Computed values

Calculations on Ga₂InNAsP [Pm, monoclinic] with SevenNet-0 (machine-learned potential) yield a volume per atom of 20.2 A^3/atom.
Calculations on Cr₃V₅ [P4/mmm, tetragonal] (-1% uniaxial strain along [110]) with r2SCAN yield an electronic DOS in a window of about ±0.2 eV centered on the Fermi energy of 1.131 states/eV per atom, an energy relative to the unstrained structure of -0.212 meV per atom and a uniaxial stress (tension positive) of 0.326 GPa.
With optPBE-vdW, we obtain for ZnO (zinc(II) oxide) [Pm3̄m, cubic] an electronic DOS in a window of about ±0.2 eV centered on the Fermi energy of 0.375 states/eV per atom and a Fermi-surface average of vF of 1.444 10⁵ m/s.
Calculations on Ni₂UP₂O₁₀ [P1̄, triclinic] with PBEsol yield a bulk modulus K of 101 GPa.
With PBEsol, we obtain for AuNiZr₂ [Pmc2₁, orthorhombic] an electronic DOS in a window of about ±0.2 eV centered on the Fermi energy of 0.951 states/eV per atom.
With r2SCAN, we obtain for ordered Cd₀.₅Hg₀.₅Se [P4/mmm, tetragonal] (at 1 GPa) a volumetric strain of -1.469 %.
Calculations on Mg2CdBN3 [P63/mmc] with PET-OMAD-S (machine-learned potential) (remark: without LO-TO splitting) yield a top zone-centre optical mode of 1772 1/cm.
Calculations on Sn₂Co₄Mn₃ [P3̄m1, trigonal] with HSE06 (remark: doubtful) yield a volume per atom of 14.9 A^3/atom.
With LDA, we obtain for CuGe₄Se₃Te₂ [I4mm, tetragonal] (at 3 GPa) an electronic DOS in a window of about ±0.2 eV centered on the Fermi energy of 0.396 states/eV per atom.
With LDA, we obtain for LiMgPdSn-type CoFeCrGe (-0.8% biaxial strain in the (001) plane) a volume per atom of 10.8 A^3/atom.
Calculations on Co₄FeMn₅ [P4/mmm, tetragonal] with rev-vdW-DF2+SOC yield a total magnetic moment per atom of 1.89 μB/atom.
With r2SCAN, we obtain for VF₃ (vanadium(III) fluoride) [Pm3̄m, cubic] (spins up-down-up-down) a total magnetic moment per atom of 0.00 μB/atom.